## Hf2TaSe6 (R-3), sheet, 2 layers
rVV10 results
cleavage energy E_cl: 0.4 J/m^2

## Pd-Ag-Zn compound Pd8AgZn2 (C2/m), (100) surface, 13.1 Å slab
DFT-PBEsol results
N(E) within ~0.2 eV of E_F: 0.840 states/eV per atom

## titanium gallium silicide Ti5GaSi2 (I4/mcm), neutral vacancy on the Ti sublattice (14-fold site), 32 atoms per supercell
r2SCAN+D3(BJ)-ATM results
N(E) within ~0.4 eV of E_F: 0.972 states/eV per atom

## barium ruthenium phosphide BaRuP (P4/nmm)
vdW-DF2 results
remark: without LO-TO splitting
maximum zone-center phonon frequency (no LO-TO splitting): 318 cm-1

## Ca2MgAsBi (Cmc21)
DFT-PBEsol results
V/N: 28 Å^3/atom

## AgSb3Te4 (I4/mmm)
OFR2 results
N(E) within ~0.4 eV of E_F: 0.477 states/eV per atom

## ZnSbI (Cmcm), freestanding sheet, 2L
r2SCAN+D3(BJ) results
CBM depth below vacuum: 4.0 eV

## La3InGa (Fmmm)
DFT (r2SCAN) results
calculated bandgap energy: 0.0 eV

## strontium silver phosphide SrAgP (P63/mmc), (11-20) surface, 4.4 Å slab
PET-OMAD-S+D3(BJ) (machine-learned potential) results
E_surf: 1.3 J/m^2

## LuWO4Cl (P-1), substitutional F impurity at the Cl site, 1/4 substitution
TM results
remark: doubtful: it includes the strain energy of another functional's geometry
substitution energy: -1.9 eV

## MgCd5Se2Te4 (P3m1), neutral vacancy on the Cd sublattice (site 5 of 5), relative to the pure elements, supercell of 36 atoms
rev-vdW-DF2 results
remark: doubtful: it includes the strain energy of another functional's geometry
defect formation enthalpy ΔH_f: 3.1 eV

## lead titanium oxide PbTi3O7 (P21/m)
GW (G0W0@r2SCAN) results
calculated maximum gap around the Fermi energy: 3.884 eV
calculated E_LUMO − E_HOMO: 3.884 eV

## Mg6Cd9BiSe14 (Cm)
BEEF-vdW results
maximum local spin moment: 0.269 μ_B

## La-Co-Al-Sn compound La3CoAl3Sn2 (P31m), neutral vacancy on the Sn sublattice, 27 atoms per supercell
DFT (r2SCAN) results
N(E) within ~0.4 eV of E_F: 0.550 states/eV per atom

## zircon (ZrSiO4), substitutional Ir impurity at the Zr site, 1/6 substitution
DFT (r2SCAN) results
net μ_spin per cell: 1 μ_B
maximum local spin moment: 0.699 μ_B

## La-Sc-Hf-Pt compound LaScHfPt2 (I-4m2), substitutional Zr impurity at the Hf site, with 11.1% zirconium
r2SCAN+SOC results
N(E) within ~0.4 eV of E_F: 0.828 states/eV per atom

## NaCl-type BaPo, substitutional Rb impurity at the Ba site, 1/16 substitution
DFT (r2SCAN) results
substitution energy: 2.8 eV

## Sr-Pd-Ga compound Sr2Pd2Ga (C2/c)
DFT-PBEsol results
N(E) within ~0.2 eV of E_F: 0.356 states/eV per atom
shear modulus (VRH average): 26.25 GPa
isotropic Young's modulus in the Voigt–Reuss–Hill (VRH) scheme: 68.47 GPa
Poisson's ratio (Voigt–Reuss–Hill average): 0.304
longitudinal sound velocity v_l (polycrystalline): 3.776 km s⁻¹
speed of sound (shear waves, polycrystal): 2.004 km s⁻¹

## copper mercury gallium telluride CuHg2GaTe4 (I-42m), substitutional Ag impurity at the Cu site, 1/4 substitution
DFT (r2SCAN) results
substitution energy: 0.0 eV

## lanthanum gallium antimonide La6GaSb2 (P-62m)
SevenNet-l3i5 (machine-learned potential) results
bulk modulus B_0: 57 GPa

## molybdenum vanadium selenide MoVSe4 (Pmma)
DFT (r2SCAN) results
remark: doubtful: it includes the strain energy of another functional's geometry
enthalpy of formation: -0.7 eV atom⁻¹

## Ag2V3S6Se (P-62m)
DFT (LDA) results
N(E) within ~0.4 eV of E_F: 0.481 states/eV per atom

## Pt-Al compound Pt5Al (P4/mmm)
r2SCAN+SOC results
N(E) within ~0.4 eV of E_F: 0.887 states/eV per atom

## PtSe2Br2, neutral antisite Se on the Br sublattice in a sheet, 20 atoms per supercell
TASK results
remark: doubtful
CBM depth below vacuum: 5.6 eV

## Si8C7Ge (Amm2), substitutional B impurity at the C site (site 1 of 4), 1/14 substitution
DFT-PBEsol results
N(E) within ~0.4 eV of E_F: 0.128 states/eV per atom

## molybdenum aluminum sulfide Mo4AlS8 (I-4m2), (001) surface, 14.5 Å slab
hybrid DFT (HSE06) results
maximum local spin moment: 0.254 μ_B

## IrRhZnSn, (110) film, about 9 Å thick, with Co for the outermost Ir
DFT (r2SCAN) results
remark: doubtful
WF: 4.7 eV

## delafossite CuInO2, substitutional Zn impurity at the In site, 1/7 substitution
SevenNet-0 (machine-learned potential) results
substitution energy: 0.9 eV

## ordered Zr0.5Ti0.5Te2 (C2/m), freestanding sheet, 2L
r2SCAN+D3(BJ) results
remark: doubtful: two programs disagree under rev-vdW-DF2
cleavage energy E_cl: 0.4 J/m^2

## Mg6IrZn (I4/mmm), Sn substituting for Zn, 1 in 9
hybrid DFT (HSE06) results
remark: doubtful
substitution energy: 0.7 eV

## PuOBr(100) surface (P4/nmm), 8.1 Å slab
hybrid DFT (HSE06) results
net magnetization: 1.7 μB per atom

## Ta-V-Ga compound TaV2Ga (P4/mmm), substitutional Pb impurity at the Ga site, 1/8 substitution
hybrid DFT (HSE06) results
substitution energy: 1.7 eV